Computed values

formula & symmetry & functional & Voigt–Reuss–Hill shear modulus [GPa] & E_Hill [GPa] & c11 [GPa] & c12 [GPa] & c13 [GPa] & c33 [GPa] \\
\hline
Ba2HfNbO6 & P4/mmm & MACE-MPA-0 (machine-learned potential) & 81.13 & 207.3 & 293.7 & 84.14 & 88.92 & 286.2 \\